{"formula": "CoS", "sg": "P-3m1", "case": "iron dopant on a cobalt site, site fraction 1/18", "xc": "r²SCAN", "density of states within about 0.4 eV of the Fermi level [states/eV per atom]": 0.633}
{"formula": "2H-NbTe2", "case": "neutral tellurium self-interstitial, 24-site supercell", "xc": "r2SCAN+D3(BJ)", "density of states within about 0.4 eV of the Fermi level [states/eV per atom]": 0.426}
{"formula": "Ni9W4", "sg": "R-3m", "case": "neutral tungsten vacancy (16-fold site), 52-site supercell", "xc": "HSE06", "density of states within about 0.4 eV of the Fermi level [states/eV per atom]": 0.724}
{"formula": "Zn9Sc2Ca", "sg": "C2/m", "case": "gold dopant on a zinc site (site 2 of 3), site fraction 1/27", "xc": "mBEEF", "density of states within about 0.4 eV of the Fermi level [states/eV per atom]": 0.550}
{"formula": "PdNbTaS6", "sg": "Cm", "xc": "r2SCAN+SOC", "density of states within about 0.4 eV of the Fermi level [states/eV per atom]": 0.123}
{"formula": "Ga2InZr2", "sg": "P4/mbm", "case": "aluminum dopant on a gallium site, site fraction 1/12", "xc": "r²SCAN", "density of states within about 0.4 eV of the Fermi level [states/eV per atom]": 0.446}
{"formula": "Sc3Zr", "sg": "P-6m2", "xc": "r²SCAN", "density of states within about 0.4 eV of the Fermi level [states/eV per atom]": 1.523}
{"formula": "Au2Nb", "sg": "P6/mmm", "xc": "WC", "density of states within about 0.4 eV of the Fermi level [states/eV per atom]": 0.372}
{"formula": "HgSb2", "sg": "P-3m1", "case": "neutral mercury vacancy, 27-site supercell", "xc": "r²SCAN", "remark": "doubtful", "density of states within about 0.4 eV of the Fermi level [states/eV per atom]": 0.288}
{"formula": "W2NbS3Se3", "sg": "P3m1", "xc": "MS-B86bl", "density of states within about 0.4 eV of the Fermi level [states/eV per atom]": 0.256}
{"formula": "Pt3Mg5", "sg": "I4/mcm", "xc": "N12", "density of states within about 0.4 eV of the Fermi level [states/eV per atom]": 0.371}
{"formula": "Mn2Ni5Si", "sg": "Pbam", "case": "Mo substituting for Mn, 1 in 8", "xc": "HSE12s", "density of states within about 0.4 eV of the Fermi level [states/eV per atom]": 0.149, "spin polarisation near the Fermi level [%]": 65.02, "net spin moment of the cell [μB]": 47.22, "largest spin moment on one atom [μB]": 4.110}